First-principles data

r2SCAN molecular dynamics run on hydroxylated monoclinic HfO2(-111), with 2.3 terminal OH, 2.3 bridging OH and 2.3 H2O per nm², one impact of a neutral 25 eV Ar atom, incident along the normal, aimed at a point 0.1 Å from the highest Hf atom, on a line that passes 1.78 Å from O 1.0 Å below the top and 0.10 Å from Hf 2.1 Å below the top, slab at 0 K, depths below the host's highest atom, negative above it (remark: the total energy wasn't well conserved; one trajectory, not a mean) finished: slab kinetic energy at 1.2 fs = 0.00 eV, slab kinetic energy at 7.1 fs = 0.00 eV, slab kinetic energy at 13 fs = 0.00 eV, slab kinetic energy at 18.9 fs = 0.07 eV, slab kinetic energy at 26.2 fs = 0.93 eV, slab kinetic energy at 30.3 fs = 3.65 eV
r2SCAN molecular dynamics run on initially bare W(110) after adding 14.2 O per nm², one impact of a neutral 25 eV Ar atom, perpendicular incidence, aimed 0.1 Å off the highest W atom, path 1.59 Å from O (1.2 Å above the top) and 1.61 Å from O (1.2 Å above the top), substrate at 0 K, depths from the host's highest atom, positive downward, negative above (remark: one trajectory, not a mean) finished: slab kinetic energy at 44.3 fs = 10.09 eV, slab kinetic energy at 54.9 fs = 6.88 eV, slab kinetic energy at 65.2 fs = 4.29 eV, slab kinetic energy at 75.4 fs = 6.49 eV, slab kinetic energy at 116.7 fs = 5.72 eV, slab kinetic energy at 323.9 fs = 6.54 eV
r2SCAN molecular dynamics run on α-cristobalite SiO2(101) with 4.9 OCH3 per nm², one impact of a neutral 25 eV Ar atom, incident along the normal, aimed at a point 0.1 Å from the highest Si atom, on a line that passes 1.24 Å from H 1.9 Å above the top and 1.33 Å from C 0.8 Å above the top, slab at 0 K, depths below the host's highest atom, negative above it (remark: the total energy wasn't well conserved; one trajectory, not a mean) finished: slab kinetic energy at 42.2 fs = 10.31 eV, slab kinetic energy at 72.1 fs = 6.20 eV, slab kinetic energy at 111.7 fs = 9.90 eV, slab kinetic energy at 189.6 fs = 9.45 eV, slab kinetic energy at 250 fs = 7.95 eV, slab kinetic energy at 290.1 fs = 7.77 eV